Calculated properties

DFT-r2SCAN run on a-Al₁₆.₃Si₁₂.₆K₈.₈Ca₄.₂O₅₈.₂ (remark: a learned potential made the glass) finished: DC dielectric constant = 7.07
DFT-r2SCAN run on a-Ti₁₄La₁₃W₆.₃O₆₆.₆ (remark: a learned potential made the glass) finished: DC dielectric constant = 26.2
DFT-r2SCAN run on amorphous Si80La15Zr5 oxynitride with 35% N (remark: a learned potential made the glass) finished: DC dielectric constant = 9.50
DFT-r2SCAN run on a-SiTeSe (atomic ratio Si:Te:Se = 23:51:26) (remark: a learned potential made the glass) finished: DC dielectric constant = 11.8
DFT-r2SCAN run on a-As₄SeS₅ (remark: a learned potential made the glass) finished: DC dielectric constant = 9.88
DFT-r2SCAN run on a-SiN:H (30 at.% Si, 41 at.% N and 29 at.% H, 2.183 g/cm3) (remark: a learned potential made the glass) finished: DC dielectric constant = 6.03
DFT-r2SCAN run on a-Zn₂₀Si₁₂Ge₈O₆₀ (remark: a learned potential made the glass) finished: DC dielectric constant = 8.98
DFT-r2SCAN run on a-SiAsSe (atomic ratio Si:As:Se = 29:25:46) (remark: a learned potential made the glass) finished: DC dielectric constant = 7.74